Simulation summary

## Ti2Te3 in C2/m
DFT-r2SCAN results
DOS within ~0.2 eV of EF: 0.719 states/eV per atom